Relaxed structures from a DFT study of Li on Nb's site at the coherent twin boundary on (112) in Nb (Im-3m)

They can include metastable forms and reference structures, such as a clean host or a free molecule. Learned potentials proposed many of the starting structures, and made any amorphous part.

A guest at one site (LiNb155), relaxed in r2SCAN with the slip held:
156
Lattice="0 -9.3442 0 8.5832 4.6721 0 0 0 35.1298" pbc="T T T"
Nb 0.501 -7.008 0.666
Nb 3.358 -7.008 0.668
Nb 0.509 -2.336 0.664
Nb 3.368 -2.336 0.665
Nb 6.223 -2.336 0.669
Nb 6.227 2.336 0.666
Nb 2.414 -4.674 2.012
Nb 5.279 -4.678 2.011
Nb 8.141 -4.674 2.011
Nb 2.414 0.002 2.012
Nb 5.279 0.005 2.011
Nb 8.141 0.002 2.011
Nb 4.318 2.336 3.349
Nb 1.438 -7.008 3.377
Nb 1.462 -2.336 3.367
Nb 4.331 -2.336 3.358
Nb 7.173 -2.336 3.358
Nb 7.178 2.336 3.366
Nb 0.492 -4.674 4.726
Nb 3.35 -4.678 4.724
Nb 6.218 -4.672 4.719
Nb 0.492 0.002 4.726
Nb 3.35 0.006 4.724
Nb 6.218 0 4.719
Nb 2.401 -2.336 6.024
Nb 2.392 -7.008 6.078
Nb 5.249 -2.336 6.051
Nb 8.093 -2.336 6.068
Nb 5.219 2.336 6.062
Nb 8.115 2.336 6.056
Nb 1.436 -4.675 7.368
Nb 4.286 -4.679 7.395
Nb 7.149 -4.694 7.382
Nb 1.436 0.003 7.368
Nb 4.286 0.007 7.395
Nb 7.149 0.022 7.382
Li 0.583 -7.008 8.735
Nb 3.411 -2.336 8.727
Nb 6.297 -2.336 8.732
Nb 3.451 -7.008 8.794
Nb 0.593 -2.336 8.755
Nb 6.342 2.336 8.774
Nb 2.049 -4.695 10.092
Nb 4.898 -4.665 10.118
Nb 7.75 -4.631 10.11
Nb 2.049 0.023 10.092
Nb 4.898 -0.007 10.118
Nb 7.75 -0.041 10.11
Nb 0.04 -7.008 11.485
Nb 2.918 -7.008 11.54
Nb 0.012 -2.336 11.482
Nb 2.862 -2.336 11.488
Nb 5.745 -2.336 11.477
Nb 5.749 2.336 11.502
Nb 0.949 -4.692 12.802
Nb 3.822 -4.66 12.822
Nb 6.692 -4.652 12.814
Nb 0.949 0.02 12.802
Nb 3.822 -0.013 12.822
Nb 6.692 -0.02 12.814
Nb 1.932 -7.008 14.167
Nb 1.915 -2.336 14.152
Nb 4.783 -2.336 14.166
Nb 7.649 -2.336 14.189
Nb 4.813 2.336 14.171
Nb 7.657 2.336 14.158
Nb 0.026 -4.676 15.514
Nb 2.887 -4.67 15.512
Nb 5.751 -4.668 15.519
Nb 0.026 0.004 15.514
Nb 2.887 -0.002 15.512
Nb 5.751 -0.004 15.519
Nb 0.988 -7.008 16.87
Nb 3.849 -7.008 16.865
Nb 0.975 -2.336 16.866
Nb 3.834 -2.336 16.866
Nb 6.696 -2.336 16.874
Nb 6.699 2.336 16.866
Nb 1.928 -4.672 18.215
Nb 4.786 -4.672 18.221
Nb 7.647 -4.673 18.218
Nb 1.928 0 18.215
Nb 4.786 0 18.221
Nb 7.647 0.001 18.218
Nb 0.013 -7.008 19.564
Nb 2.872 -7.008 19.559
Nb 0.008 -2.336 19.563
Nb 2.872 -2.336 19.56
Nb 5.734 -2.336 19.565
Nb 5.732 2.336 19.567
Nb 0.965 -4.671 20.918
Nb 3.826 -4.672 20.918
Nb 6.688 -4.673 20.919
Nb 0.965 -0.001 20.918
Nb 3.826 0 20.918
Nb 6.688 0.001 20.919
Nb 1.923 -7.008 22.273
Nb 1.922 -2.336 22.273
Nb 4.783 -2.336 22.272
Nb 7.646 -2.336 22.273
Nb 4.782 2.336 22.275
Nb 7.644 2.336 22.275
Nb 0.037 -4.673 23.617
Nb 2.897 -4.671 23.617
Nb 5.759 -4.671 23.617
Nb 0.037 0 23.617
Nb 2.897 -0.001 23.617
Nb 5.759 -0.001 23.617
Nb 0.981 -7.008 24.94
Nb 3.842 -7.008 24.941
Nb 0.981 -2.336 24.94
Nb 3.842 -2.336 24.941
Nb 6.703 -2.336 24.942
Nb 6.704 2.336 24.942
Nb 1.824 -4.673 26.324
Nb 4.685 -4.672 26.323
Nb 7.547 -4.672 26.323
Nb 1.824 0.001 26.324
Nb 4.685 0 26.323
Nb 7.547 0 26.323
Nb 0.397 -7.008 27.688
Nb 3.26 -7.008 27.687
Nb 0.399 -2.336 27.687
Nb 3.26 -2.336 27.689
Nb 6.119 -2.336 27.688
Nb 6.12 2.336 27.688
Nb 2.418 -4.672 29.069
Nb 5.279 -4.672 29.069
Nb 8.14 -4.672 29.069
Nb 2.418 0 29.069
Nb 5.279 0 29.069
Nb 8.14 0 29.069
Nb 1.475 -7.008 30.392
Nb 1.476 -2.336 30.394
Nb 4.336 -2.336 30.395
Nb 7.197 -2.336 30.395
Nb 4.337 2.336 30.393
Nb 7.198 2.336 30.393
Nb 0.502 -4.672 31.74
Nb 3.362 -4.672 31.74
Nb 6.223 -4.673 31.738
Nb 0.502 0 31.74
Nb 3.362 0 31.74
Nb 6.223 0.001 31.738
Nb 2.405 -7.008 33.093
Nb 2.411 -2.336 33.095
Nb 5.268 -2.336 33.093
Nb 8.127 -2.336 33.092
Nb 5.269 2.336 33.091
Nb 8.13 2.336 33.094
Nb 4.312 -4.674 34.446
Nb 7.175 -4.675 34.445
Nb 4.312 0.002 34.446
Nb 7.175 0.003 34.445
Nb 1.452 -4.673 34.45
Nb 1.452 0.001 34.45

A guest at one site (LiNb155), relaxed in r2SCAN with the slip held:
156
Lattice="0 -9.3442 0 8.5832 4.6721 0 0 0 35.1298" pbc="T T T"
Nb 0.496 -7.005 0.661
Nb 3.354 -7.009 0.664
Nb 0.496 -2.339 0.661
Nb 3.354 -2.335 0.664
Nb 6.215 -2.33 0.668
Nb 6.215 2.33 0.668
Nb 2.41 -4.672 2.004
Nb 5.271 -4.672 2.004
Nb 8.127 -4.672 1.999
Nb 2.406 0 2.025
Nb 5.281 0 2.007
Nb 8.131 0 2.02
Nb 1.454 -7.005 3.367
Nb 1.454 -2.339 3.367
Nb 4.314 -2.342 3.378
Nb 7.186 -2.346 3.374
Nb 4.314 2.342 3.378
Nb 7.186 2.346 3.374
Nb 0.52 -4.672 4.724
Nb 3.381 -4.672 4.702
Nb 6.242 -4.672 4.718
Nb 0.51 0 4.681
Nb 3.361 0 4.725
Nb 6.2 0 4.727
Nb 2.399 -6.994 6.055
Nb 5.263 -2.356 6.072
Nb 2.399 -2.35 6.055
Nb 8.124 -2.338 6.055
Nb 8.124 2.338 6.055
Nb 5.263 2.356 6.072
Li 1.482 0 7.329
Nb 1.45 -4.672 7.379
Nb 4.3 -4.672 7.368
Nb 7.219 -4.672 7.405
Nb 4.31 0 7.362
Nb 7.187 0 7.384
Nb 0.618 -7.023 8.751
Nb 3.469 -6.991 8.77
Nb 3.469 -2.353 8.77
Nb 0.618 -2.321 8.751
Nb 6.329 -2.343 8.752
Nb 6.329 2.343 8.752
Nb 2.011 -4.672 10.109
Nb 4.876 -4.672 10.14
Nb 1.969 0 10.11
Nb 4.875 0 10.075
Nb 7.746 0 10.106
Nb 7.689 -4.672 10.18
Nb -0.001 -7.007 11.477
Nb 2.847 -7.042 11.485
Nb -0.001 -2.338 11.477
Nb 2.847 -2.302 11.485
Nb 5.71 -2.328 11.498
Nb 5.71 2.328 11.498
Nb 0.946 -4.672 12.813
Nb 3.804 -4.672 12.822
Nb 6.654 -4.672 12.843
Nb 0.945 0 12.815
Nb 3.815 0 12.811
Nb 6.671 0 12.816
Nb 1.93 -7.014 14.158
Nb 1.93 -2.33 14.158
Nb 4.784 -2.329 14.165
Nb 7.648 -2.331 14.163
Nb 4.784 2.329 14.165
Nb 7.648 2.331 14.163
Nb 0.025 -4.672 15.512
Nb 2.888 -4.672 15.507
Nb 5.749 -4.672 15.513
Nb 0.026 0 15.516
Nb 2.887 0 15.517
Nb 5.748 0 15.516
Nb 0.985 -7.008 16.867
Nb 3.846 -7.01 16.87
Nb 0.985 -2.336 16.867
Nb 3.846 -2.334 16.87
Nb 6.709 -2.336 16.873
Nb 6.709 2.336 16.873
Nb 1.935 -4.672 18.211
Nb 4.797 -4.672 18.214
Nb 7.658 -4.672 18.219
Nb 1.934 0 18.216
Nb 4.797 0 18.219
Nb 7.659 0 18.217
Nb 0.025 -7.007 19.563
Nb 2.885 -7.007 19.56
Nb 0.025 -2.337 19.563
Nb 2.885 -2.337 19.56
Nb 5.747 -2.336 19.562
Nb 5.747 2.336 19.562
Nb 0.981 -4.672 20.917
Nb 3.841 -4.672 20.916
Nb 6.703 -4.672 20.917
Nb 0.982 0 20.918
Nb 3.843 0 20.917
Nb 6.704 0 20.918
Nb 1.938 -7.008 22.271
Nb 1.938 -2.336 22.271
Nb 4.798 -2.336 22.272
Nb 7.66 -2.336 22.273
Nb 4.798 2.336 22.272
Nb 7.66 2.336 22.273
Nb 0.05 -4.672 23.617
Nb 2.911 -4.672 23.615
Nb 5.772 -4.672 23.616
Nb 0.051 0 23.617
Nb 2.911 0 23.615
Nb 5.772 0 23.618
Nb 0.993 -7.007 24.943
Nb 3.854 -7.008 24.942
Nb 0.993 -2.337 24.943
Nb 3.854 -2.336 24.942
Nb 6.715 -2.336 24.943
Nb 6.715 2.336 24.943
Nb 1.832 -4.672 26.323
Nb 4.693 -4.672 26.322
Nb 7.552 -4.672 26.322
Nb 1.829 0 26.323
Nb 4.692 0 26.323
Nb 7.554 0 26.323
Nb 0.39 -7.009 27.688
Nb 3.25 -7.008 27.686
Nb 0.39 -2.335 27.688
Nb 3.25 -2.336 27.686
Nb 6.111 -2.336 27.686
Nb 6.111 2.336 27.686
Nb 2.407 -4.672 29.071
Nb 5.266 -4.672 29.074
Nb 8.127 -4.672 29.072
Nb 2.407 0 29.066
Nb 5.267 0 29.071
Nb 8.129 0 29.069
Nb 1.462 -7.008 30.394
Nb 1.462 -2.336 30.394
Nb 4.323 -2.335 30.395
Nb 7.182 -2.336 30.395
Nb 4.323 2.335 30.395
Nb 7.182 2.336 30.395
Nb 0.485 -4.672 31.739
Nb 3.351 -4.672 31.739
Nb 6.211 -4.672 31.741
Nb 0.486 0 31.737
Nb 3.348 0 31.737
Nb 6.207 0 31.738
Nb 2.392 -7.009 33.091
Nb 2.392 -2.335 33.091
Nb 5.252 -2.335 33.093
Nb 8.114 -2.335 33.093
Nb 5.252 2.335 33.093
Nb 8.114 2.335 33.093
Nb 1.44 -4.672 34.442
Nb 4.302 -4.672 34.449
Nb 1.442 0 34.447
Nb 7.161 -4.672 34.459
Nb 4.298 0 34.458
Nb 7.158 0 34.451

A guest at one site (LiNb155), relaxed in r2SCAN with the slip held:
156
Lattice="0 -9.3442 0 8.5832 4.6721 0 0 0 35.1298" pbc="T T T"
Nb 0.498 -7.008 0.659
Nb 3.355 -7.008 0.669
Nb 0.502 -2.336 0.671
Nb 3.358 -2.336 0.663
Nb 6.222 -2.336 0.667
Nb 6.232 2.336 0.651
Nb 2.41 -4.671 2.015
Nb 5.269 -4.669 2.021
Nb 8.146 -4.659 2.018
Nb 2.41 -0.001 2.015
Nb 5.269 -0.003 2.021
Nb 8.146 -0.013 2.018
Nb 4.327 -2.336 3.339
Nb 4.318 2.336 3.349
Nb 1.476 -7.008 3.367
Nb 1.464 -2.336 3.376
Nb 7.191 -2.336 3.376
Nb 7.156 2.336 3.362
Nb 0.489 -4.672 4.712
Nb 3.358 -4.676 4.709
Nb 6.22 -4.666 4.724
Nb 0.489 0 4.712
Nb 3.358 0.004 4.709
Nb 6.22 -0.006 4.724
Nb 5.218 -2.336 6.032
Nb 5.233 2.336 6.049
Li 2.394 -7.008 6.079
Nb 2.381 -2.336 6.053
Nb 8.114 -2.336 6.065
Nb 8.126 2.336 6.064
Nb 1.432 -4.659 7.362
Nb 4.285 -4.691 7.375
Nb 7.152 -4.678 7.369
Nb 1.432 -0.013 7.362
Nb 4.285 0.019 7.375
Nb 7.152 0.006 7.369
Nb 0.589 -7.008 8.749
Nb 3.447 -2.336 8.738
Nb 6.331 -2.336 8.743
Nb 3.479 -7.008 8.76
Nb 0.575 -2.336 8.776
Nb 6.302 2.336 8.754
Nb 2.017 -4.674 10.106
Nb 4.877 -4.668 10.106
Nb 7.746 -4.672 10.109
Nb 2.017 0.002 10.106
Nb 4.877 -0.004 10.106
Nb 7.746 0 10.109
Nb 0.019 -7.008 11.49
Nb 2.878 -7.008 11.486
Nb 0.004 -2.336 11.507
Nb 2.864 -2.336 11.489
Nb 5.734 -2.336 11.485
Nb 5.731 2.336 11.5
Nb 0.956 -4.674 12.817
Nb 3.817 -4.673 12.817
Nb 6.678 -4.664 12.815
Nb 0.956 0.002 12.817
Nb 3.817 0.001 12.817
Nb 6.678 -0.008 12.815
Nb 1.934 -7.008 14.159
Nb 1.933 -2.336 14.16
Nb 4.793 -2.336 14.155
Nb 7.653 -2.336 14.162
Nb 4.794 2.336 14.161
Nb 7.652 2.336 14.16
Nb 0.028 -4.675 15.516
Nb 2.889 -4.672 15.516
Nb 5.75 -4.671 15.514
Nb 0.028 0.003 15.516
Nb 2.889 0 15.516
Nb 5.75 -0.001 15.514
Nb 0.983 -7.008 16.87
Nb 3.845 -7.008 16.868
Nb 0.984 -2.336 16.87
Nb 3.843 -2.336 16.87
Nb 6.704 -2.336 16.872
Nb 6.706 2.336 16.87
Nb 1.93 -4.672 18.218
Nb 4.791 -4.672 18.217
Nb 7.652 -4.673 18.217
Nb 1.93 0 18.218
Nb 4.791 0 18.217
Nb 7.652 0 18.217
Nb 0.016 -7.008 19.564
Nb 2.877 -7.008 19.563
Nb 0.017 -2.336 19.564
Nb 2.877 -2.336 19.565
Nb 5.738 -2.336 19.564
Nb 5.737 2.336 19.563
Nb 0.972 -4.672 20.919
Nb 3.833 -4.672 20.919
Nb 6.693 -4.672 20.918
Nb 0.972 0 20.919
Nb 3.833 0 20.919
Nb 6.693 0 20.918
Nb 1.927 -7.008 22.273
Nb 1.928 -2.336 22.274
Nb 4.79 -2.336 22.273
Nb 7.651 -2.336 22.273
Nb 4.789 2.336 22.274
Nb 7.65 2.336 22.274
Nb 0.041 -4.672 23.618
Nb 2.902 -4.672 23.618
Nb 5.764 -4.672 23.618
Nb 0.041 0 23.618
Nb 2.902 0 23.618
Nb 5.764 0 23.618
Nb 0.983 -7.008 24.942
Nb 3.844 -7.008 24.942
Nb 0.985 -2.336 24.943
Nb 3.846 -2.336 24.943
Nb 6.706 -2.336 24.943
Nb 6.707 2.336 24.943
Nb 1.827 -4.673 26.325
Nb 4.688 -4.672 26.325
Nb 7.55 -4.672 26.325
Nb 1.827 0.001 26.325
Nb 4.688 -0.001 26.325
Nb 7.55 0 26.325
Nb 0.396 -7.008 27.692
Nb 3.257 -7.008 27.685
Nb 0.398 -2.336 27.688
Nb 3.258 -2.336 27.689
Nb 6.12 -2.336 27.691
Nb 6.118 2.336 27.689
Nb 2.417 -4.672 29.072
Nb 5.278 -4.672 29.072
Nb 8.139 -4.673 29.072
Nb 2.417 -0.001 29.072
Nb 5.278 0 29.072
Nb 8.139 0.001 29.072
Nb 1.473 -7.008 30.395
Nb 1.473 -2.336 30.396
Nb 4.336 -2.336 30.396
Nb 7.198 -2.336 30.398
Nb 4.334 2.336 30.395
Nb 7.194 2.336 30.396
Nb 0.5 -4.671 31.74
Nb 3.361 -4.672 31.741
Nb 6.221 -4.673 31.74
Nb 0.5 -0.001 31.74
Nb 3.361 0 31.741
Nb 6.221 0.001 31.74
Nb 2.406 -7.008 33.098
Nb 2.408 -2.336 33.091
Nb 5.267 -2.336 33.095
Nb 8.124 -2.336 33.106
Nb 5.268 2.336 33.1
Nb 8.128 2.336 33.098
Nb 4.311 -4.671 34.449
Nb 4.311 -0.001 34.449
Nb 1.452 -4.672 34.451
Nb 7.174 -4.675 34.454
Nb 1.452 0 34.451
Nb 7.174 0.003 34.454

A guest at one site (LiNb155), relaxed in r2SCAN with the slip held:
156
Lattice="0 -9.3442 0 8.5832 4.6721 0 0 0 35.1298" pbc="T T T"
Nb 0.493 -7.006 0.654
Nb 3.365 -7.006 0.663
Nb 0.493 -2.339 0.654
Nb 3.365 -2.338 0.663
Nb 6.225 -2.346 0.672
Nb 6.225 2.346 0.672
Nb 2.411 -4.672 2.002
Nb 5.249 -4.672 1.989
Nb 8.133 -4.672 2.004
Li 2.413 0 2.013
Nb 5.274 0 1.999
Nb 8.155 0 2.018
Nb 1.448 -7.006 3.348
Nb 1.448 -2.338 3.348
Nb 7.174 -2.329 3.344
Nb 7.174 2.329 3.344
Nb 4.316 -2.334 3.359
Nb 4.316 2.334 3.359
Nb 0.49 -4.672 4.717
Nb 3.347 -4.672 4.692
Nb 6.237 -4.672 4.707
Nb 0.495 0 4.709
Nb 3.343 0 4.71
Nb 6.211 0 4.694
Nb 2.385 -7.009 6.038
Nb 2.385 -2.336 6.038
Nb 5.238 -2.328 6.038
Nb 8.112 -2.331 6.036
Nb 5.238 2.328 6.038
Nb 8.112 2.331 6.036
Nb 1.439 -4.672 7.372
Nb 4.3 -4.672 7.363
Nb 7.153 -4.672 7.38
Nb 1.443 0 7.359
Nb 4.298 0 7.372
Nb 7.161 0 7.37
Nb 3.455 -7.008 8.75
Nb 3.455 -2.336 8.75
Nb 6.318 -2.338 8.745
Nb 6.318 2.338 8.745
Nb 0.597 -7.007 8.751
Nb 0.597 -2.337 8.751
Nb 2.025 -4.672 10.118
Nb 4.889 -4.672 10.108
Nb 7.75 -4.672 10.111
Nb 2.028 0 10.111
Nb 4.893 0 10.109
Nb 7.751 0 10.112
Nb 0.008 -7.009 11.495
Nb 2.871 -7.008 11.495
Nb 0.008 -2.335 11.495
Nb 2.871 -2.336 11.495
Nb 5.731 -2.337 11.496
Nb 5.731 2.337 11.496
Nb 0.953 -4.672 12.821
Nb 3.816 -4.672 12.819
Nb 6.676 -4.672 12.82
Nb 0.955 0 12.818
Nb 3.816 0 12.82
Nb 6.676 0 12.819
Nb 1.93 -7.008 14.164
Nb 1.93 -2.336 14.164
Nb 4.79 -2.336 14.164
Nb 7.651 -2.337 14.164
Nb 4.79 2.336 14.164
Nb 7.651 2.337 14.164
Nb 0.025 -4.672 15.519
Nb 2.886 -4.672 15.519
Nb 5.748 -4.672 15.519
Nb 0.026 0 15.519
Nb 2.886 0 15.519
Nb 5.747 0 15.518
Nb 0.981 -7.008 16.873
Nb 3.843 -7.008 16.873
Nb 0.981 -2.336 16.873
Nb 3.843 -2.336 16.873
Nb 6.704 -2.336 16.874
Nb 6.704 2.336 16.874
Nb 1.928 -4.672 18.22
Nb 4.79 -4.672 18.219
Nb 7.651 -4.672 18.22
Nb 1.929 0 18.221
Nb 4.79 0 18.22
Nb 7.65 0 18.22
Nb 0.015 -7.008 19.567
Nb 2.876 -7.008 19.567
Nb 0.015 -2.336 19.567
Nb 2.876 -2.336 19.567
Nb 5.738 -2.336 19.568
Nb 5.738 2.336 19.568
Nb 0.972 -4.672 20.922
Nb 3.832 -4.672 20.921
Nb 6.693 -4.672 20.921
Nb 0.971 0 20.922
Nb 3.832 0 20.922
Nb 6.694 0 20.922
Nb 1.928 -7.008 22.276
Nb 1.928 -2.336 22.276
Nb 4.789 -2.336 22.277
Nb 7.65 -2.336 22.277
Nb 4.789 2.336 22.277
Nb 7.65 2.336 22.277
Nb 0.043 -4.672 23.621
Nb 2.903 -4.672 23.622
Nb 5.763 -4.672 23.622
Nb 0.041 0 23.623
Nb 2.902 0 23.62
Nb 5.764 0 23.621
Nb 0.985 -7.008 24.945
Nb 3.847 -7.009 24.946
Nb 0.985 -2.336 24.945
Nb 3.847 -2.335 24.946
Nb 6.708 -2.336 24.946
Nb 6.708 2.336 24.946
Nb 1.827 -4.672 26.328
Nb 4.69 -4.672 26.33
Nb 7.553 -4.672 26.331
Nb 1.829 0 26.324
Nb 4.689 0 26.329
Nb 7.55 0 26.325
Nb 0.397 -7.006 27.69
Nb 3.259 -7.009 27.694
Nb 0.397 -2.338 27.69
Nb 3.259 -2.335 27.694
Nb 6.118 -2.335 27.691
Nb 6.118 2.335 27.691
Nb 2.419 -4.672 29.071
Nb 5.28 -4.672 29.076
Nb 8.136 -4.672 29.085
Nb 2.418 0 29.075
Nb 5.279 0 29.082
Nb 8.141 0 29.076
Nb 1.476 -7.008 30.399
Nb 1.476 -2.336 30.399
Nb 4.336 -2.336 30.401
Nb 7.199 -2.334 30.401
Nb 4.336 2.336 30.401
Nb 7.199 2.334 30.401
Nb 0.502 -4.672 31.747
Nb 3.357 -4.672 31.741
Nb 6.22 -4.672 31.743
Nb 0.498 0 31.737
Nb 6.228 0 31.731
Nb 3.355 0 31.752
Nb 2.4 -7.008 33.103
Nb 2.4 -2.336 33.103
Nb 5.259 -2.338 33.111
Nb 8.133 -2.348 33.1
Nb 5.259 2.338 33.111
Nb 8.133 2.348 33.1
Nb 4.317 -4.672 34.432
Nb 4.315 0 34.446
Nb 7.147 0 34.445
Nb 1.46 -4.672 34.459
Nb 7.179 -4.672 34.452
Nb 1.464 0 34.453

A guest at one site (LiNb155), relaxed in r2SCAN with the slip held:
156
Lattice="0 -9.3442 0 8.5832 4.6721 0 0 0 35.1298" pbc="T T T"
Nb 3.336 -2.336 0.643
Li 0.498 -7.008 0.657
Nb 3.36 -7.008 0.657
Nb 0.498 -2.336 0.657
Nb 6.219 -2.336 0.657
Nb 6.243 2.336 0.671
Nb 2.415 -4.669 2.002
Nb 5.269 -4.682 1.989
Nb 8.13 -4.674 1.998
Nb 2.415 -0.003 2.002
Nb 5.269 0.01 1.989
Nb 8.13 0.002 1.998
Nb 1.436 -7.008 3.347
Nb 1.444 -2.336 3.342
Nb 7.172 -2.336 3.349
Nb 4.305 2.336 3.343
Nb 4.336 -2.336 3.353
Nb 7.169 2.336 3.366
Nb 0.5 -4.671 4.696
Nb 3.35 -4.683 4.696
Nb 6.225 -4.676 4.688
Nb 0.5 -0.001 4.696
Nb 3.35 0.011 4.696
Nb 6.225 0.004 4.688
Nb 2.385 -7.008 6.049
Nb 2.383 -2.336 6.044
Nb 8.109 -2.336 6.035
Nb 5.246 2.336 6.043
Nb 8.109 2.336 6.049
Nb 5.237 -2.336 6.053
Nb 1.44 -4.672 7.37
Nb 4.301 -4.671 7.365
Nb 7.163 -4.674 7.368
Nb 1.44 0 7.37
Nb 4.301 -0.001 7.365
Nb 7.163 0.002 7.368
Nb 0.597 -7.008 8.746
Nb 3.459 -7.008 8.741
Nb 3.457 -2.336 8.748
Nb 6.317 -2.336 8.74
Nb 0.595 -2.336 8.755
Nb 6.317 2.336 8.751
Nb 2.029 -4.672 10.116
Nb 4.892 -4.67 10.113
Nb 7.752 -4.67 10.114
Nb 2.029 0 10.116
Nb 4.892 -0.002 10.113
Nb 7.752 -0.002 10.114
Nb 0.012 -7.008 11.495
Nb 2.873 -7.008 11.495
Nb 0.008 -2.336 11.498
Nb 2.872 -2.336 11.497
Nb 5.733 -2.336 11.495
Nb 5.732 2.336 11.497
Nb 0.953 -4.673 12.821
Nb 3.815 -4.672 12.822
Nb 6.675 -4.671 12.821
Nb 0.953 0.001 12.821
Nb 3.815 -0.001 12.822
Nb 6.675 -0.001 12.821
Nb 1.929 -7.008 14.166
Nb 1.928 -2.336 14.166
Nb 4.789 -2.336 14.166
Nb 7.651 -2.336 14.166
Nb 4.789 2.336 14.166
Nb 7.651 2.336 14.165
Nb 0.024 -4.672 15.52
Nb 2.885 -4.672 15.52
Nb 5.746 -4.672 15.52
Nb 0.024 0 15.52
Nb 2.885 0 15.52
Nb 5.746 0 15.52
Nb 0.981 -7.008 16.875
Nb 3.842 -7.008 16.875
Nb 0.98 -2.336 16.874
Nb 3.842 -2.336 16.875
Nb 6.703 -2.336 16.876
Nb 6.703 2.336 16.875
Nb 1.928 -4.672 18.221
Nb 4.79 -4.672 18.222
Nb 7.651 -4.672 18.222
Nb 1.928 0 18.221
Nb 4.79 0 18.222
Nb 7.651 0 18.222
Nb 0.015 -7.008 19.568
Nb 2.876 -7.008 19.568
Nb 0.016 -2.336 19.569
Nb 2.876 -2.336 19.569
Nb 5.737 -2.336 19.568
Nb 5.737 2.336 19.568
Nb 0.972 -4.672 20.923
Nb 3.833 -4.672 20.924
Nb 6.694 -4.672 20.924
Nb 0.972 0 20.923
Nb 3.833 0 20.924
Nb 6.694 0 20.924
Nb 1.928 -7.008 22.277
Nb 1.928 -2.336 22.278
Nb 4.79 -2.336 22.278
Nb 7.65 -2.336 22.278
Nb 4.79 2.336 22.278
Nb 7.651 2.336 22.278
Nb 0.043 -4.673 23.623
Nb 2.904 -4.673 23.622
Nb 5.764 -4.673 23.622
Nb 0.043 0.001 23.623
Nb 2.904 0.001 23.622
Nb 5.764 0.001 23.622
Nb 0.984 -7.008 24.948
Nb 3.846 -7.008 24.948
Nb 0.988 -2.336 24.946
Nb 3.847 -2.336 24.947
Nb 6.706 -2.336 24.949
Nb 6.707 2.336 24.947
Nb 1.827 -4.674 26.329
Nb 4.687 -4.674 26.33
Nb 7.55 -4.672 26.328
Nb 1.827 0.002 26.329
Nb 4.687 0.002 26.33
Nb 7.55 0 26.328
Nb 0.399 -7.008 27.697
Nb 3.262 -7.008 27.703
Nb 0.401 -2.336 27.689
Nb 3.262 -2.336 27.693
Nb 6.12 -2.336 27.703
Nb 6.122 2.336 27.696
Nb 2.416 -4.67 29.076
Nb 5.278 -4.673 29.078
Nb 8.139 -4.672 29.074
Nb 2.416 -0.002 29.076
Nb 5.278 0.001 29.078
Nb 8.139 0 29.074
Nb 1.47 -7.008 30.409
Nb 1.47 -2.336 30.395
Nb 4.333 -2.336 30.401
Nb 7.194 -2.336 30.395
Nb 4.342 2.336 30.391
Nb 7.196 2.336 30.399
Nb 0.496 -4.671 31.748
Nb 6.229 -4.661 31.748
Nb 0.496 -0.001 31.748
Nb 6.229 -0.011 31.748
Nb 3.354 -4.668 31.756
Nb 3.354 -0.004 31.756
Nb 2.407 -7.008 33.095
Nb 2.411 -2.336 33.078
Nb 5.274 -2.336 33.1
Nb 8.143 -2.336 33.097
Nb 5.244 2.336 33.091
Nb 8.135 2.336 33.102
Nb 1.449 -4.67 34.446
Nb 7.164 -4.675 34.441
Nb 1.449 -0.002 34.446
Nb 7.164 0.003 34.441
Nb 4.31 -4.662 34.455
Nb 4.31 -0.01 34.455
